DFT results

adsorbate-free Pt(111), surface Pt atom (bonded to H and 9 Pt, and to Ge of the adsorbate; 0.1 Å above the adsorbate-free surface's top heavy atom; one of 3 alike) beside reacted GeH4 (split into GeH (on Pt) and 3 × H (on Pt)), coverage 0.94 per nm²
functional: RPBE ΔSCF on r2SCAN+rVV10 geometries
remark: its lab check passed, but had no case like this; other products may be lower
core-level Pt 4f7/2 binding energy (from the Fermi level, calibrated to one measured line): 71.50 eV
core-level Pt 4f7/2 binding-energy shift (relative to the substrate's own line): 0.44 eV